First-principles data

crystal  case  method  remark  ground-state QTAIM charge of Mo [e]
H/Si0.5Ge0.5(100)-(2×1) with two H per dimer, one on each atom  Mo atom (in ClMoO2; bonded to 2 O and Cl, and to Si of the surface) of the adsorbed product of the step Si-H* + MoO2Cl2 → Si-MoO2Cl* + HCl, adsorbed at a surface density of 0.82 × 10¹⁴ per cm²  r2SCAN on r2SCAN+rVV10 geometries  one random arrangement of the alloy; the product may have lower forms  2.00